{"formula": "Y2Ni12P7", "sg": "P-6", "case": "(11-20) surface, no spin", "xc": "r2SCAN", "surface energy [J/m2]": 1.61}
{"formula": "Zr9C4O2", "sg": "C2/m, No. 12", "case": "(20-1) face", "xc": "r2SCAN", "surface energy [J/m2]": 1.53}
{"formula": "LaScNiP2", "sg": "P-3m1, No. 164", "case": "(10-13) face, ISPIN = 1", "xc": "r2SCAN", "surface energy [J/m2]": 1.31}
{"formula": "Rb2SrBr4", "sg": "Pbam, No. 55", "case": "(100) face", "xc": "r2SCAN+rVV10", "surface energy [J/m2]": 0.30}
{"formula": "CsSCN", "sg": "Pnma", "case": "(101) surface", "xc": "r2SCAN+rVV10", "surface energy [J/m2]": 0.25}
{"formula": "orthorhombic LuFeO3", "sg": "Pnma", "case": "(100) surface", "xc": "r2SCAN", "surface energy [J/m2]": 1.37}
{"formula": "Ba11Sr4AgO16", "sg": "I4/mmm, No. 139", "case": "(301) face", "xc": "r2SCAN", "remark": "may be polar", "surface energy [J/m2]": 0.52}
{"formula": "Ni8Ir2Ge", "sg": "C2/m, No. 12", "case": "(001) face", "xc": "r2SCAN", "surface energy [J/m2]": 2.18}
{"formula": "gallium(III) sulfide", "sg": "P-3m1, No. 164", "case": "(10-10) face", "xc": "r2SCAN+rVV10", "remark": "perhaps lowered by a distortion", "surface energy [J/m2]": 0.34}
{"formula": "Tb16FeP15", "sg": "Im-3m, No. 229", "case": "(100) face", "xc": "r2SCAN", "surface energy [J/m2]": 0.83}
{"formula": "Ti3Mn2Rh", "sg": "P-3m1, No. 164", "case": "(10-12) face", "xc": "r2SCAN", "surface energy [J/m2]": 2.07}
{"formula": "La2Rh3Ge", "sg": "R-3m", "case": "(20-25) surface", "xc": "r2SCAN", "remark": "perhaps lowered by a distortion", "surface energy [J/m2]": 1.15}
{"formula": "V5Si3N", "sg": "P63/mcm, No. 193", "case": "(10-11) face", "xc": "r2SCAN", "surface energy [J/m2]": 2.39}
{"formula": "KNaMg3O4", "sg": "Cm", "case": "(100) surface", "xc": "r2SCAN", "surface energy [J/m2]": 0.81}
{"formula": "CdFeO3", "sg": "Pnma, No. 62", "case": "(011) face", "xc": "r2SCAN", "surface energy [J/m2]": 1.00}
{"formula": "BaCuSeF", "sg": "P4/nmm, No. 129", "case": "(102) face", "xc": "r2SCAN", "surface energy [J/m2]": 0.43}
{"formula": "δ-Pd2Al3", "sg": "P-3m1", "case": "(11-20) surface", "xc": "r2SCAN", "surface energy [J/m2]": 1.50}
{"formula": "NiZnAl4", "sg": "I41/amd, No. 141", "case": "(112) face, ISPIN = 1", "xc": "r2SCAN", "surface energy [J/m2]": 1.33}
{"formula": "YInTe2", "sg": "R-3m, No. 166", "case": "(0001) face", "xc": "r2SCAN", "surface energy [J/m2]": 0.14}
{"formula": "Ag2HgSnS4", "sg": "I-42m, No. 121", "case": "(101) face", "xc": "r2SCAN+rVV10", "surface energy [J/m2]": 0.45}
{"formula": "Lu5Pb3", "sg": "P63/mcm", "case": "(10-10) surface", "xc": "r2SCAN", "surface energy [J/m2]": 1.09}
{"formula": "AgCu2AsTe4", "sg": "I-42m, No. 121", "case": "(105) face", "xc": "r2SCAN+rVV10", "surface energy [J/m2]": 0.48}
{"formula": "Ca2NiIrO6", "sg": "P21/c, No. 14", "case": "(011) face", "xc": "r2SCAN", "surface energy [J/m2]": 1.24}
{"formula": "Ti2MoIn", "sg": "Fm-3m, No. 225", "case": "(110) face", "xc": "r2SCAN", "surface energy [J/m2]": 1.96}